Computed values

Q: What does PET-MAD-S 1.6+D3(BJ) (machine-learned potential) give for C3BrN in P2_1/m (at a pressure of 1 GPa) (remark: without LO-TO splitting)?
A: The top zone-centre optical mode is 2308 cm^-1.

Q: What does SevenNet-0 (machine-learned potential) give for PtPbBiO6 in P312 (-1.2% (0001) biaxial strain) (remark: without LO-TO splitting)?
A: The top zone-centre optical mode is 525 cm^-1.